| compound | space group | system | functional | remark | result |
|---|---|---|---|---|---|
| InGaZnO<sub>4</sub> in the amorphous phase | - | O atom (bonded to 1 In and 2 Ga; to 2 In and 2 Ga without the defect; 2.25 Å from the defect) at an O vacancy holding one H (charge +1; as H on metal; the missing O was bonded to 1 In and 2 Ga; nearest metals Ga at 1.9 Å, Ga at 2.1 Å, In at 2.3 Å, Zn at 2.8 Å and Zn at 3.1 Å) | DFT (r2SCAN) | such values missed their lab check; a learned potential made the glass; includes a lasting rearrangement of the glass | quadrupole coupling C_Q of ¹⁷O 5.20 MHz; field-gradient asymmetry η 0.26 |
| hydroxylated wurtzite ZnO(0001) surface with 5.6 OH per nm² in bridge sites | - | surface Zn atom (bonded to 3 O, and to F of the adsorbate; 1.5 Å below the adsorbate-free surface's top heavy atom) beside the adsorbed product of the step O-H* + WF6 → O-WF5* + HF, θ = 0.92 nm⁻² | r²SCAN ΔSCF on r²SCAN+rVV10 geometries | its lab check passed, but had no case like this; the slab has an unscreened polarization field; the slab's own field lowers the top's lines by roughly 0.2 eV against the substrate's; its calibration, in a metal, may not carry over; the product may have lower forms | core-level Zn 2p3/2 binding energy (from the vacuum level of the adsorbate-free surface, calibrated to one measured line) 1024.21 eV |
| reaction MoH2Cp2* + O* → MoH2(cyclo[CCHCHCHCH])(Cp)* + OH* on Mo(111) | - | - | RPBE//rev-vdW-DF2 | - | activation barrier from the separately adsorbed reactants 0.65 eV |
| the first transition state in the aqueous cleavage of the Si-O bond of Si(OH)2-O in the ring Si(OH)2O(Si(OH)2O)3 (a cluster model of SiO2) by OH⁻ | - | 3 further explicit waters, etchant at 1 mol/L, associative path; at this point: Si-O forms and H transfer | B3LYP-D4/C-PCM | - | Si-O distance (bond to the leaving group) 1.671 Å; magnitude of the imaginary frequency 764 cm-1; Si-O distance (forming bond) 1.862 Å; angle between the forming bond and the bond to the leaving group 88 degrees |
| hydroxylated α-Al2O3(0001), with 15.3 bridging OH per nm² | - | band of the O-H stretch of hydrogen-bonded OH bonded to two Al (the 2nd highest in wavenumber of 3 such; one mode per cell) at the reacting site after the step O-H* + SiMe3Cl → O-SiMe3* + HCl, 1.4 nm² cell | r²SCAN+rVV10 | not checked against measurements; the product may have lower forms | infrared intensity (per cell, field normal to the surface) 0.9 km/mol |
| homogeneous gas reaction in which Rh(CH<sub>2</sub>CHCH<sub>2</sub>)<sub>3</sub> and AlH(CH<sub>3</sub>)<sub>2</sub> swap ligands to yield RhH(CH<sub>2</sub>CHCH<sub>2</sub>)<sub>2</sub> and Al(CH<sub>2</sub>CHCH<sub>2</sub>)(CH<sub>3</sub>)<sub>2</sub> | - | - | transition-state theory with Eckart tunneling on ωB97M-V//ωB97X-D3(BJ) | not checked against measurements | log10 of the rate constant in cm³ molecule⁻¹ s⁻¹ (100 °C, high-pressure limit) -18.1; log10 of the rate constant in cm³ molecule⁻¹ s⁻¹ (200 °C, high-pressure limit) -17.6; log10 of the rate constant in cm³ molecule⁻¹ s⁻¹ (300 °C, high-pressure limit) -17.2; log10 of the rate constant in cm³ molecule⁻¹ s⁻¹ (400 °C, high-pressure limit) -16.9 |
| polar orthorhombic (Pca21) HfO2 with Sn on 25% of the cation sites | - | stress-free, one quasi-random Hf24Sn8O64 cell, uniform polarization reversal through the tetragonal structure | r²SCAN+rVV10 | not checked against measurements; the tetragonal structure is distorted | switching barrier 64.8 meV per formula unit; energy of the reversed state relative to the start, with the dopants left in place -0.7 meV per formula unit; spontaneous polarization (half the charge switched along c) 44.7 μC/cm² |
| adsorbed tungsten cluster of 4 atoms on single-layer MoS<sub>2</sub> | - | no reaction with the surface | rev-vdW-DF2 | the same calculation in r2SCAN+rVV10 missed its lab check; rests on an intact structure that is metastable against reacting with the surface; the flat form isn't level | energy of the heaped or upright form less the flat-lying form -1.20 eV |
| normal spinel magnesium aluminate | - | lithium-for-magnesium substitution (Li<sub>Mg</sub>), dopant-favourable growth limit, (Δμ_Li, Δμ_Mg) = (-2.97, -4.97) eV with respect to the elements | r²SCAN with HSE06 band edges | not checked against measurements | formation energy with Fermi level at valence band top (charge -1) 3.49 eV; formation energy with Fermi level in mid gap -0.10 eV |
| β-silicon nitride | - | nitrogen on the silicon site (N<sub>Si</sub>), M<sub>tot</sub> = 1 μ_B at q = 0, M<sub>tot</sub> = 0 μ_B at q = -1, metastable state at q = 0 | r²SCAN + one-dimensional multiphonon theory with HSE06 coupling | from an extrapolated curve; other routes probably dominate; such values missed their lab check badly, and real capture can be far faster | direct multiphonon capture cross-section at 300 K (hole capture at charge -1) 3.5e-14 cm² |
| Si (silicon) | Fd-3m | substitutional Ga on the Si site at the 30° Shockley partial dislocation, Burgers vector 1/6⟨112⟩, line along ⟨110⟩, glide plane (111), core structure: glide set, with its core atoms paired along the line, one defect per 15.4 Å of line | DFT (r2SCAN) | - | distance from Ga to its nearest atom (at the core, charge -1) 2.36 Å; Löwdin charge of Ga (at the core, charge -1) -0.24 e; distance of its best site from the core's centre (charge -1) 3.3 Å; excess Voronoi volume of its best site in the clean core (charge -1) 5.3 % |
| heavily silicon-doped germanium (Fd-3m, 3.12% of sites substituted, 1.4×10²¹ cm⁻³) | - | periodic arrangement of neutral dopant atoms, undoped bulk r2SCAN cell dimensions, without spin-orbit coupling, E<sub>CBM</sub> evaluated at L | TASK on r²SCAN geometries | not checked against measurements | shift of the valence band edge on doping (aligned at the host's cores) -0.019 eV; spectral weight kept by the valence band edge 100 %; share of the valence band edge on Si 1.9 %; shift of the conduction band edge on doping (aligned at the host's cores) 0.009 eV; spectral weight kept by the conduction band edge 99 %; share of the conduction band edge on Si 2.6 % |